Computed values

Within r²SCAN, CrPd12 (space group Im-3) (remark: not the ground state) is found to have a total magnetic moment per atom of 0.0 μ_B/atom.
Within GGA-PBEsol, TiMnAg6 (space group P4/mmm) (in the unit cell of TiMnPd6) is found to have a total magnetic moment per atom of 0.7 μ_B/atom.
Cs2NaMnClF5 (space group I4mm) was studied in r²SCAN, where its total magnetic moment per atom equals 0.4 μ_B/atom.
Fe4CoPd2Ni (space group P4/mmm) was studied in r²SCAN, where its total magnetic moment per atom equals 1.9 μ_B/atom.